DFT results

amorphous In-Ga-Zn oxide (In:Ga:Zn = 1:3:2), O atom (bonded to 1 In and 3 Zn; to 1 In and 2 Zn without the defect; 3.41 Å from the defect) at an O vacancy (charge 0; the missing O was bonded to 1 In, 2 Ga and 1 Zn; nearest metals In at 1.6 Å, Ga at 2.0 Å, Zn at 2.1 Å, Ga at 2.2 Å and Zn at 3.6 Å) | HSE06 on r2SCAN geometries (remark: such values missed their lab check; a learned potential made the glass) | nuclear quadrupole coupling constant C_Q of ¹⁷O: -2.64 MHz
indium gallium oxide (amorphous, 2 In per 1 Ga), O atom (bonded to 3 In and 1 Ga; 2.94 Å from the defect) at interstitial H (charge +1; as a hydroxyl; nearest metals In at 2.6 Å, In at 2.6 Å, In at 2.8 Å, Ga at 2.8 Å and Ga at 3.0 Å) | LAK on r2SCAN geometries (remark: such values missed their lab check; a learned potential made the glass) | nuclear quadrupole coupling constant C_Q of ¹⁷O: -2.55 MHz
indium gallium oxide (amorphous, 1 In per 5 Ga), O atom (bonded to 3 Ga; 3.99 Å from the defect) at interstitial H (charge -1; as a hydroxyl; nearest metals Ga at 2.4 Å, Ga at 2.6 Å, Ga at 2.7 Å, Ga at 2.7 Å and Ga at 2.8 Å) | HSE06 on r2SCAN geometries (remark: such values missed their lab check; a learned potential made the glass; metals trap two of the electrons, and in HSE06 such forms are almost never as stable as charge +1) | nuclear quadrupole coupling constant C_Q of ¹⁷O: 5.85 MHz
indium gallium oxide (amorphous, 1 In per 2 Ga), O atom (bonded to 3 Ga at 1.84 to 1.93 Å), quenched sample no. 7, free of defects | DFT-r2SCAN (remark: such values missed their lab check; a learned potential made the glass) | nuclear quadrupole coupling constant C_Q of ¹⁷O: 6.66 MHz | quadrupole asymmetry parameter η: 0.38
amorphous indium gallium zinc oxide with an atomic ratio of In:Ga:Zn = 1:2:1, O atom (bonded to 2 Ga and 1 Zn; 3.02 Å from the defect) at an O vacancy holding one H (charge -1; as H on metal; the missing O was bonded to 1 In, 1 Ga and 1 Zn; nearest metals Ga at 1.8 Å, Zn at 2.1 Å, In at 2.6 Å, Zn at 3.0 Å and Ga at 3.2 Å) | HSE06 on r2SCAN geometries (remark: such values missed their lab check; a learned potential made the glass; it may ionize in a larger cell; metals trap two of the electrons, and in HSE06 such forms are almost never as stable as charge +1) | nuclear quadrupole coupling constant C_Q of ¹⁷O: -4.86 MHz
amorphous Ga-Zn oxide (Ga:Zn = 2:1), O atom (bonded to 3 Ga; to 2 Ga and 1 Zn without the defect; 1.49 Å from the defect) at an O vacancy (charge +2; the missing O was bonded to 3 Ga; nearest metals Ga at 1.7 Å, Ga at 1.9 Å, Ga at 2.5 Å, Ga at 3.3 Å and Zn at 3.3 Å) | LAK on r2SCAN geometries (remark: such values missed their lab check; a learned potential made the glass; includes a lasting rearrangement of the glass) | nuclear quadrupole coupling constant C_Q of ¹⁷O: 5.94 MHz
amorphous indium gallium zinc oxide with an atomic ratio of In:Ga:Zn = 5:1:3, O atom (bonded to 2 In and 2 Zn; 3.54 Å from the defect) at interstitial H (charge +1; as a hydroxyl; nearest metals Zn at 2.4 Å, Ga at 2.4 Å, In at 2.4 Å, In at 2.5 Å and Zn at 2.6 Å) | DFT-r2SCAN (remark: such values missed their lab check; a learned potential made the glass) | nuclear quadrupole coupling constant C_Q of ¹⁷O: 1.97 MHz | quadrupole asymmetry parameter η: 0.88
gallium zinc oxide (amorphous, 1 Ga per 2 Zn), O atom (bonded to 4 Zn; 3.79 Å from the defect) at an O vacancy (charge 0; the missing O was bonded to 1 Ga and 3 Zn; nearest metals Zn at 1.7 Å, Zn at 1.8 Å, Zn at 1.9 Å, Ga at 3.0 Å and Zn at 3.2 Å) | LAK on r2SCAN geometries (remark: such values missed their lab check; a learned potential made the glass; includes a lasting rearrangement of the glass) | nuclear quadrupole coupling constant C_Q of ¹⁷O: 2.31 MHz